Computed values

AlBaSiH (space group P3m1), tin replacing aluminum (SnAl), +0.5% biaxial strain in the (0001) plane (indexed on the ordered cell), 1 in 9; LAK (remark: doubtful: it includes the strain energy of another functional's geometry); substitution energy E_sub 1.17 eV
Cu3SbSe4 (space group I-42m), silicon replacing antimony (SiSb), substitution level 1/4; PET-MAD-S 1.6 (machine-learned potential); substitution energy E_sub -1.11 eV
AlGaNP (space group P3m1), oxygen replacing nitrogen (ON), substitution level 1/9; MACE-MPA-0 (machine-learned potential); substitution energy E_sub -1.94 eV
Al2Y (space group Fd-3m), germanium replacing aluminum (GeAl), substitution level 1/16; PBEsol; substitution energy E_sub -0.26 eV
AlGa2In3As6 (space group P3m1), tin replacing arsenic (SnAs) (site 6 of 6), substitution level 1/18; LDA (remark: doubtful: it includes the strain energy of another functional's geometry); substitution energy E_sub 1.63 eV
Ru3Nb (space group P4/mmm), nickel replacing ruthenium (NiRu) (site 2 of 2), biaxial ε_∥ = -1.6% on (001), doping level 1/24; PET-OMat-S (machine-learned potential); substitution energy E_sub -0.37 eV
TiZrHf2N4 (space group I4/mmm), carbon replacing nitrogen (CN) (next to 2 Hf, 2 Ti and 2 Zr), substitution level 1/16; PBE (remark: doubtful: it includes the strain energy of another functional's geometry); substitution energy E_sub 1.33 eV
Ag4SSe (space group Amm2), bismuth replacing sulfur (BiS), substitution level 1/4; PET-OMat-S (machine-learned potential); substitution energy E_sub 1.29 eV
Ru4GeSi3 (space group R3), indium replacing germanium (InGe), substitution level 1/4; r2SCAN; substitution energy E_sub 1.40 eV
WSe2, Mo substituting for W in a sheet, 1 in 12; SevenNet-l3i5 (machine-learned potential); substitution energy E_sub -0.35 eV
Nb2TaC3 (space group P-3m1), tungsten replacing niobium (WNb), substitution level 1/8; PET-OMat-S (machine-learned potential); substitution energy E_sub 1.52 eV
ZrHfGe2O8 (space group I-4), bismuth replacing germanium (BiGe) (site 2 of 2), substitution level 1/4; PBEsol (remark: doubtful: it includes the strain energy of another functional's geometry); substitution energy E_sub 3.64 eV
cotunnite-type CaH2 (space group Pnma), copper replacing calcium (CuCa), substitution level 1/8; PBE; substitution energy E_sub 3.14 eV
jacutingaite (HgPt2Se3), lithium replacing platinum (LiPt) (4-fold site), substitution level 1/12; PET-OMAD-S (machine-learned potential); substitution energy E_sub 0.17 eV
spinel Ga2CdO4 (space group Fd-3m), indium replacing gallium (InGa), substitution level 1/8; LDA (remark: doubtful: it includes the strain energy of another functional's geometry); substitution energy E_sub 0.92 eV
α-Si3N4 (space group P31c), O substituting for N (site 4 of 4), 1 in 16; revPBE (remark: doubtful: it includes the strain energy of another functional's geometry); substitution energy E_sub 1.68 eV
GeSi4C5 (space group P3m1), gallium replacing silicon (GaSi) (site 2 of 4), substitution level 1/16; optB86b-vdW (remark: doubtful: it includes the strain energy of another functional's geometry); substitution energy E_sub 2.29 eV
CuAl (space group P-6m2), lithium replacing copper (LiCu), substitution level 1/18; PET-OMat-S (machine-learned potential); substitution energy E_sub -0.02 eV
Al2Bi2Te3 (space group R-3m), Se substituting for Te (3-fold site), 1 in 12; PBEsol; substitution energy E_sub -0.55 eV
TaMoSe4 (space group P-6m2), Nb substituting for Ta, 1 in 4; PET-OMAD-S (machine-learned potential) (remark: doubtful: it includes the strain energy of another functional's geometry); substitution energy E_sub -0.15 eV
NbMoPt4Si6 (space group Pm), Co substituting for Pt (site 3 of 4), 1 in 8; PBEsol; substitution energy E_sub 0.96 eV
Cd4SSeTe2 (space group R3m), gallium replacing cadmium (GaCd) (next to 3 Se and 1 Te), substitution level 1/16; PBEsol (remark: doubtful); substitution energy E_sub 0.73 eV
PtTe (space group R-3m), bismuth replacing tellurium (BiTe), substitution level 1/14; LDA (remark: doubtful: it includes the strain energy of another functional's geometry); substitution energy E_sub 0.33 eV
BiSbTe3, indium replacing bismuth (InBi) in a sheet, substitution level 1/4; PBE; substitution energy E_sub 0.06 eV
HgNa4P2 (space group R-3m), arsenic replacing phosphorus (AsP), substitution level 1/8; PET-OMat-S (machine-learned potential); substitution energy E_sub -0.10 eV
PdPtFe6 (space group P4/mmm), silver replacing platinum (AgPt), substitution level 1/4; PBE; substitution energy E_sub 1.62 eV
GeSi7 (space group Pmm2), gallium replacing germanium (GaGe), substitution level 1/4; PET-OMAD-S (machine-learned potential); substitution energy E_sub 0.27 eV
InGaS3 (space group R32), Sn substituting for In, 1 in 6; r2SCAN (remark: doubtful: it includes the strain energy of another functional's geometry); substitution energy E_sub 1.28 eV
NaAgBr2 (space group R-3m), selenium replacing bromine (SeBr), substitution level 1/14; PBEsol; substitution energy E_sub 1.93 eV
NbTiC2 (space group R-3m), molybdenum replacing titanium (MoTi), substitution level 1/7; LAK (remark: doubtful: it includes the strain energy of another functional's geometry); substitution energy E_sub 2.16 eV
Ti3Zr2N5 (space group R-3m), tantalum replacing zirconium (TaZr), substitution level 1/8; PET-MAD-S 1.6 (machine-learned potential); substitution energy E_sub 1.72 eV
CaGeN2 (space group I-42d), gallium replacing germanium (GaGe), substitution level 1/8; MACE-MPA-0+D3(BJ) (machine-learned potential); substitution energy E_sub 0.57 eV